Compound; Space group; System; Theory; Remark; Result; experiment
Mg3 Pt2 Sc3; No. 189; (10-10) slab; r2SCAN; -; specific surface energy 1.13 J/m²; -
Cs3PbCu4(SO4)8; P1; -; r²SCAN+U; -; formation enthalpy -1.47 eV/atom; -
B2 TiFe; -; (110) slab; r2SCAN; on (110), O next to Fe and Ti, H to Fe; "H2O dissociation barrier relative to the adsorbed molecule at the r2SCAN level 0.11 eV; transition-state (TS) energy for H2O splitting at the r2SCAN level -0.686 eV"; -
Cd1 N2 Si1; No. 33; -; r2SCAN; -; "maximum eigenvalue of the hole effective-mass tensor 2.47 m_0; energy separation between the highest and second-highest valence bands at the VBM k-point 0.00 eV; smallest separation ΔE_min to the next band for near-edge hole states 0.00 eV; magnitude of the exchange splitting of the valence band edge 0.00 eV"; -
C3 Pb1 Ti4; No. 194; -; r²SCAN+rVV10; -; "ρ 7.12 g/cm^3; energy relative to the most stable decomposition products 5 meV atom⁻¹; cohesive energy of the solid 6.61 eV/atom; DOS at EF 0.32 per eV per atom"; -
chalcopyrite ZnGeSb2; -; -; r²SCAN+rVV10; -; formation enthalpy -0.03 eV/atom; -
Sc1 Te2; No. 62; -; r²SCAN+rVV10; -; formation enthalpy -1.10 eV/atom; -
cubic antiperovskite Ca3SbN; -; gap: HSE06, wavelength: 589, thickness: 500; r²SCAN with independent particles and HSE06's gap; -; "spread of the absorption onset energy E_onset between polarisations 0.00 eV; α(589 nm) 5.24 per μm; maximum theoretical power conversion efficiency (PCE) of a solar absorber layer 500 nm thick 31.6 %; ε∞ (IPA) 8.11"; -
HP-clinoenstatite magnesium metasilicate; -; (110) slab; r2SCAN; -; r2SCAN E_ads(H2, molecular) -0.17 eV; -
Nd3Sb2Se; Immm; -; r²SCAN+rVV10; -; volume 30.4 Å3/atom; -
C15 Li1 Nb3 Zr15; No. 12; NSP calculation; r2SCAN; -; formation enthalpy -0.75 eV/atom; -
Ag16Zn8Sn7MoTe8S24; Cm; (001) surface; r²SCAN+rVV10; -; specific surface energy 0.53 J/m²; -
magnesium metastannate; No. 63; atoms: as cut; G0W0 from r²SCAN; -; theoretical QP gap at the G0W0 level 4.55 eV; MgSnO3 (phase not stated): optical gap 3.38 eV (film, direct allowed, spray-deposited from 1:1 Mg:Sn solution, annealed at 500 C, Tauc plot)
Ge1 Si1 Ti1; No. 63; (010) slab; the study of adsorption in BEEF-vdW (on RPBE's structures); -; BEEF-vdW error estimate for E_ads(H) 0.14 eV; -
La4IrO7; C2/m; -; r2SCAN; -; formation enthalpy -3.15 eV/atom; -
Cd1 Pd16 Si15; No. 8; -; r2SCAN; -; K0 157 GPa; -